First-principles data

compound	symmetry	system	functional	remark	result
rhombohedral BiSbSe2Te	R3m, #160	-	GGA-PBEsol	doubtful: the gap is so narrow that the bands may be inverted	hole eff. mass (directional harmonic avg.) 0.113 m_e
rhombohedral TiTaC2	R-3m, #166	-	GGA-PBEsol	-	density of states within about 0.2 eV of the Fermi energy 0.297 states/eV per atom; mean Fermi speed 6.732 10⁵ m/s
HfTiN	Cmmm	(010) surface, 14.9 Å film	MACE-MPA-0 (machine-learned potential)	-	specific surface energy 2.33 J/m²
Ta2PdS6	-	W_Ta in a sheet, 16.7% W substitution	GGA-PBEsol	-	out-of-plane distance between the outermost atoms 3.665 Å; mean distance between the dopant and its 7 nearest neighbours 2.445 Å; change in the in-plane area per atom -0.793 %